Simulation summary

* ikunolite (Bi4S3) (R-3m), P substituting for S (6-fold site), 1 in 12: r2SCAN+D3(BJ) unit-cell parameter a 4.114 Å, lattice constant c 40.51 Å, mean dopant-site bond length (CN = 6) 2.923 Å, relative variation of the volume per atom -0.856 %
* BaCaRu2O6 (No. 31): SevenNet-0 (machine-learned potential) formation energy from the elements -1.76 eV/atom